formula, symmetry, case, method, result
LiBa2GaS4, P21/m, -, r²SCAN+rVV10, volume 24.7 Å³/atom
CdGa4As4S, "R3m, No. 160", (11-20) face, r²SCAN+rVV10, ionization energy 5.35 eV
CaPd3O4, Pm-3n, (110) surface, r²SCAN, work function 4.29 eV
Sr3Sc2O6, "R-3c, No. 167", -, HSE06, calculated least direct gap 5.30 eV